Computed values

Within DFT (PBEsol), TiCoCuAl(110) surface (P4mm) (6.0 Å thick film) is found to have an average nearest-neighbour interatomic distance of 2.433 Å, a slab thickness d between the centres of the outermost atoms of 4.316 Å and a separation of the closest pair of atoms of 2.352 Å. In3Al2PAs4 (Cm) was studied in DFT (PBE), where its directionally averaged hole effective mass (harmonic mean) equals 0.097 m0. Within PBE+rVV10L, a (100) slab of MnAlGe (~10 Å thick, outermost Mn replaced by Na) is found to have a calculated band-gap energy of 0.00 eV. Ag incorporated on the Cu sublattice (AgCu) in Al2Cu (P-3m1) (1/9 substitution) was studied in r2SCAN meta-GGA, where its cell length a equals 2.832 Å, its c equals 6.258 Å, its ⟨d⟩ from the doped site to its 12 NNs equals 2.749 Å and its relative change in volume per atom equals 1.571 %. Fe incorporated on the Mo sublattice (FeMo) in ordered W0.5Mo0.5Te2 (P-3m1) (1/6 substitution) was studied in rev-vdW-DF2 (remark: doubtful: the moment doesn't fit the electron count, so bands are partly filled on this k-mesh), where its total spin magnetic moment of the cell equals 1.129 μ_B and its maximum site-projected spin moment equals 1.014 μ_B. Within DFT (PBE), SiO2 (C2) is found to have a cell length a of 7.662 Å, a cell length b of 12.05 Å and a c of 4.959 Å. The (110) surface of PtS2 (Pa-3) (10.3 Å film) was studied in DFT (PBE), where its DOS near EF (about ±0.2 eV) equals 0.577 states/eV per atom. Within DFT (PBEsol), a neutral Ga-site vacancy (VGa) (site 4 of 4) in ordered Ga0.5Al0.5N (Pm) (cell size N_atoms = 32) (remark: doubtful: the moment doesn't fit the electron count, so bands are partly filled on this k-mesh) is found to have a total spin magnetic moment of the cell of 2.5 μ_B and a maximum site-projected spin moment of 0.419 μ_B. Within DFT (PBE), Ge incorporated on the Al sublattice (GeAl) (site 3 of 4) in InAl2N3 (P3m1) (1/12 substitution) is found to have a calculated highest occupied to lowest unoccupied eigenvalue gap of 0.000 eV. Within DFT (PBE), InAuNiSn(11-20) surface (P3m1) (6.3 Å thick film) is found to have a surface energy σ of 0.80 J/m2. Within PET-OMat-S (machine-learned potential), Zr2PtNi(010) surface (Amm2) (6.7 Å thick film) is found to have a surface energy σ of 1.62 J/m2. A (110) slab of NiAl (around 12 Å in thickness) was studied in DFT (PBE), where its DOS near EF (about ±0.2 eV) equals 0.476 states/eV per atom.